Within r2SCAN+rVV10, InSeF [C2/m] is found to have a layer thickness between outermost nuclei of 3.52 Å, a layer spacing in the crystal of 5.53 Å and a shortest contact between layers of 3.54 Å.

Within r2SCAN+rVV10 with HSE06 band edges, arsenic replacing sulfur in P$_{2}$S$_{7}$ [P2$_{1}$/c, #14] (4e site (0.4, 0.74, 0.66)) is found to have a zero phonon line (hole capture at charge -1) of 1.91 eV, a relaxation energy (hole capture at charge -1) of 0.29 eV, a mean phonon energy (hole capture at charge -1) of 47 meV, a classical barrier to nonradiative capture (hole capture at charge -1) of 2.28 eV, an emission peak if radiative (hole capture at charge -1) of 1.62 eV and an emission width at 300 K (hole capture at charge -1) of 0.32 eV.

Within r2SCAN meta-GGA, a hole trapped by its own lattice distortion in perovskite F$_{3}$KMg [Pm-3m, #221] is found to have a trapping energy of 1.33 eV, a level above valence band of 4.05 eV, a distortion energy of 2.72 eV and a hopping barrier of 0.08 eV.

Within r2SCAN+rVV10, a C$_{6}$H$_{8}$Cl$_{2}$O$_{4}$Pb$_{2}$(010) slab [P2$_{1}$/c, #14] (Cl-terminated, with Pb beneath, from the bulk band edges) is found to have an ionization energy of 7.45 eV.

Within r2SCAN+rVV10, the (11-20) surface of Ge4Te3Se [R3m] (ending in half a plane of Te over Ge) is found to have an outer atoms move out from slab middle (Te) of 0.03 Å.

Interstitial O in NaErO2 [C2/c] (in the growth that favours it most) was studied in r2SCAN with HSE06 band edges, where its formation energy with Fermi level in mid gap equals 2.07 eV.

Within r2SCAN meta-GGA, a Mg$_{2}$PtY(010) slab [Cmcm, #63] (Y-terminated, with 2 Mg beneath) is found to have a surface energy of 0.98 J/m2.

Within HSE06 hybrid DFT, a defect pair of an arsenic-on-boron antisite defect and beryllium replacing boron in zinc-blende AsB is found to have a binding energy (positive if they attract) (Fermi level at the valence band's top) of 0.91 eV, a binding energy (positive if they attract) (Fermi level at mid-gap) of 0.83 eV, a binding energy (positive if they attract) (Fermi level at the conduction band's bottom) of 0.18 eV and a binding energy (positive if they attract) (between neutral defects) of 1.82 eV.

A neutral selenium vacancy in chalcopyrite CuInSe$_{2}$ [I-42d, #122] (Se-rich) was studied in r2SCAN meta-GGA, where its formation energy equals 2.27 eV.

Within r2SCAN meta-GGA, the (101) surface of PrOsPO [P4/nmm] (ending in P over OsO) is found to have a work function of 4.32 eV.

Within r2SCAN with HSE06 band edges, praseodymium replacing zinc in defect chalcopyrite Ga$_{2}$Se$_{4}$Zn (remark: 4f levels left out) is found to have a transition level above valence band (+1/-1) of 2.35 eV and a transition level below conduction band (+1/-1) of 0.16 eV.

Within r2SCAN meta-GGA, a defect pair of carbon replacing nitrogen and a gallium vacancy in wurtzite GaN (remark: C_N–v_Ga can rearrange into a lower defect) is found to have a metastable transition level above valence band (-1/-2) of 1.35 eV and a metastable transition level above valence band (-2/-3) of 1.73 eV.